Calculated properties

With HSE06 hybrid DFT, we obtain for Mo on In's site in bixbyite In2O3 (space group Ia-3) (charge +1, spin 1, on the In site with 6 O at a mean 2.19 Å, about C2 symmetry, nucleus: In with 6 O at 2.12 to 2.30 Å, 3.39 Å from the atom with the most spin, mean of 2 alike) (remark: the isotropic part lacks core polarization) a ¹¹⁵In isotropic hyperfine constant of 75.7 MHz and a ¹¹⁵In dipolar hyperfine coupling T (A∥ = A<sub>iso</sub> + 2T) of 1.30 MHz. Calculations on Tc on Ga's site in InGaZnO4 (space group P2/m) (Ga and Zn ordered in rows, charge 0, spin 2, about Cs symmetry, nucleus: In with 6 O at 2.14 to 2.22 Å, 3.64 Å from the atom with the most spin, mean of 2 alike) with HSE06 hybrid DFT (remark: the isotropic part lacks core polarization) yield a ¹¹⁵In isotropic hyperfine constant of 19.9 MHz and a ¹¹⁵In dipolar hyperfine coupling T (A∥ = A<sub>iso</sub> + 2T) of 1.01 MHz. Calculations on a nearest-neighbor P<sub>In</sub>–v<sub>In</sub> pair in InP (charge 0, spin 1/2, about Cs symmetry, nucleus: In with 4 P at 2.55 to 2.57 Å, 2.55 Å from the atom with the most spin) with HSE06 hybrid DFT (remark: a lower, rearranged state exists; the isotropic part lacks core polarization) yield a ¹¹⁵In isotropic hyperfine constant of -100 MHz and a ¹¹⁵In dipolar hyperfine coupling T (A∥ = A<sub>iso</sub> + 2T) of -1.62 MHz.